Computed values

1. CaTaO$_{2}$N in No. 9: DFT (r2SCAN) calculated energy gap 2.96 eV; vs lab value: CaTaO2N (perovskite, Pnma): optical gap 2.4 eV (powder, from absorption onset wavelength, diffuse reflectance)
2. InCu2Ce in Fm-3m: DFT-PBE calculated energy gap 0.00 eV; vs lab value: band gap 0 eV (cubic Heusler type, a metal, no gap)